DFT results

DFT-r2SCAN predicts that Ac4Mg3Cd (space group P4/mmm, no. 123) has an electrons per atom (filled shells, Ac 6d) of 2.8, a band centre from the Fermi level (filled shells, Ac 6d) of -1.38 eV, an electrons per atom (filled shells, Ac 5f) of 0.3, a band centre from the Fermi level (filled shells, Ac 5f) of -1.16 eV, an electrons per atom (filled shells, Cd 4d) of 9.9 and a band centre from the Fermi level (filled shells, Cd 4d) of -9.01 eV.